DFT results

Within HSE06, hydrogen in an interstitial position in zincblende ZnTe (defect charge of -1) (remark: rough, as an atom is too loosely held to be harmonic) is found to have a minimum principal value of the onsite force-constant tensor Φ_ii of the hydrogen atom of 1.6 eV/Å², a middle eigenvalue of the on-site force-constant matrix of H of 4.4 eV/Å² and an on-site spring constant k_max of hydrogen in the direction of greatest stiffness of 6.7 eV/Å².